Computed values

H2 on Al/Ni-terminated NiAl(110) in the presence of preadsorbed N(CH3)2 (4.3 × 10¹⁴ cm⁻²), 0.94 nm² cell
functional: rev-vdW-DF2
H-H bond length within the adsorbate: 0.75 Å

H2 adsorbed on a MnP-type RhSi(011) slab (axes b < a < c), Si-terminated and precovered with 12.6 Si per nm², 1.58 nm² cell
functional: rev-vdW-DF2
remark: the search may have missed a lower arrangement of the layer
H-H bond length within the adsorbate: 0.75 Å